- Ti10Al9 (No. 139): r2SCAN meta-GGA calculated electronic band gap 0.00 eV
- TcMn6Ir6 (No. 123): r2SCAN meta-GGA volume per atom 13.8 Å3/atom
- LiTlO2 (No. 141): r2SCAN meta-GGA volume per atom 12.0 Å3/atom
- LiLa2CoO6 (No. 148): r²SCAN+U (remark: the magnetic order is undecided) magnetic moment 0.00 μB/atom
- Sr2TaMoO6 (P21/m): r2SCAN meta-GGA crystallographic density Dx 7.01 g/cm3, cohesive energy per atom 6.39 eV atom⁻¹
- Th2O(PO4)2 (No. 12): r2SCAN meta-GGA magnetic moment 0.00 μB/atom
- K2Ti(BO3)2 (No. 166): r²SCAN+rVV10 calculated electronic band gap 2.33 eV
- Cs2BiInBr6 (No. 14): HSEsol calculated minimum direct band gap 1.66 eV, calculated band gap with SOC 0.70 eV, crystallographic density Dx 4.49 g/cm3, formation energy with respect to competing phases 50 meV atom⁻¹